DFT results

| Compound | Space group | Case | lab value | Method | Remark | Result |
|---|---|---|---|---|---|---|
| mercury tin sulfide HgSn4S5 | I4/mmm | - | - | DFT (PBEsol) | - | mass density 6.050 g/cc; average distance from each atom to its closest neighbor 2.795 Å; length of lattice vector a 3.992 Å; c lattice constant 28.80 Å; avg. NN distance at the Hg site (6 neighbors) 2.868 Å |
| yttrium copper telluride YCu3Te3 | R-3 | - | YCu3Te3 (trigonal, P-3): density = 6.4 g/cm³ (directly measured, not X-ray) | DFT (PBEsol) | - | mass density 6.906 g/cc; average distance from each atom to its closest neighbor 2.624 Å; length of lattice vector a 7.308 Å; c lattice constant 20.66 Å; avg. NN distance at the Te site (4 neighbors) 2.616 Å |
| lithium tantalum niobium oxide Li2TaNbO6 | Pmm2 | - | - | DFT (PBEsol) | - | mass density 5.163 g/cc; average distance from each atom to its closest neighbor 1.934 Å; length of lattice vector a 3.913 Å; b-axis length 7.826 Å; c lattice constant 4.030 Å; avg. NN distance at the Li site (12 neighbors) 2.686 Å |
| La2Ga2P2SbAs | Pmm2 | - | - | DFT (PBE) | - | mass density 4.528 g/cc; average distance from each atom to its closest neighbor 2.596 Å; length of lattice vector a 4.107 Å; b-axis length 4.429 Å; c lattice constant 13.63 Å; avg. NN distance at the La site (4 neighbors) 2.942 Å |
| Fe2Co3Ni3 intermetallic | P-4m2 | - | - | DFT (PBE) | - | mass density 8.674 g/cc; average distance from each atom to its closest neighbor 2.490 Å; length of lattice vector a 3.565 Å; c lattice constant 6.997 Å; avg. NN distance at the Co site (12 neighbors) 2.505 Å |
| lutetium tantalum oxide Lu3TaO7 | C2221 | - | - | DFT (PBEsol) | - | mass density 9.739 g/cc; average distance from each atom to its closest neighbor 2.074 Å; length of lattice vector a 7.419 Å; b-axis length 10.30 Å; c lattice constant 7.296 Å; average Lu-site bond length (first coordination sphere) 2.284 Å |
| potassium silver indium chloride K2AgInCl6 | Fm-3m | - | - | DFT (PBEsol) | - | mass density 3.155 g/cc; average distance from each atom to its closest neighbor 2.748 Å; length of lattice vector a 10.26 Å; avg. NN distance at the K site (12 neighbors) 3.629 Å |
| potassium sodium cobalt fluoride KNaCoF4 | Fmm2 | - | - | DFT (PBE) | - | mass density 3.131 g/cc; average distance from each atom to its closest neighbor 2.141 Å; length of lattice vector a 5.794 Å; b-axis length 5.796 Å; c lattice constant 12.45 Å; avg. NN distance at the Co site (6 neighbors) 2.036 Å |
| tin lead bromide SnPbBr4 | P2/m | - | - | rev-vdW-DF2 | - | mass density 5.124 g/cc; average distance from each atom to its closest neighbor 3.024 Å; length of lattice vector a 6.318 Å; b-axis length 4.373 Å; c lattice constant 7.572 Å; angle β between the conventional lattice vectors a and c 90.01 degrees |
| Sn2GeC | P3m1 | - | - | DFT (PBE) | - | mass density 5.892 g/cc; average distance from each atom to its closest neighbor 2.348 Å; length of lattice vector a 3.947 Å; c lattice constant 6.728 Å; avg. NN distance at the C site (4 neighbors) 2.327 Å |
| tin carbide (SnC) | P63mc | - | - | DFT (PBE) | - | mass density 6.639 g/cc; average distance from each atom to its closest neighbor 2.197 Å; length of lattice vector a 3.588 Å; c lattice constant 11.73 Å; avg. NN distance at the Sn site (4 neighbors) 2.198 Å |
| Ba2CoMoO6 | Fm-3m | -2% biaxial strain in the (001) plane | - | r2SCAN meta-GGA | doubtful: the cells may differ in a second way, such as a distortion that only some of them made, so their differences needn't come from the stated change | mass density 6.677 g/cc; average distance from each atom to its closest neighbor 2.111 Å; minimum first-shell distance around Mo 1.923 Å; maximum distance from Mo to its first-shell neighbors 1.939 Å; out-of-plane strain normal to (001) 4.079 % |
| Ag2CoSn | P4/nmm | - | - | DFT (PBEsol) | - | mass density 10.22 g/cc; average distance from each atom to its closest neighbor 2.686 Å; length of lattice vector a 4.078 Å; c lattice constant 7.686 Å; avg. NN distance at the Co site (12 neighbors) 2.724 Å |
| Ag2Ga2SeS3 | Cm | P1 order with 67% unlike pairs | - | DFT (PBEsol) | - | mass density 5.088 g/cc; average distance from each atom to its closest neighbor 2.360 Å |
| copper(I) tetrafluoroborate (CuBF4) | Cmcm | - | - | DFT (PBE) | - | mass density 2.911 g/cc; average distance from each atom to its closest neighbor 1.499 Å; c lattice constant 6.132 Å |
| KLaZrBiO6 | F-43m | - | - | DFT (PBEsol) | - | mass density 6.362 g/cc; length of lattice vector a 8.432 Å |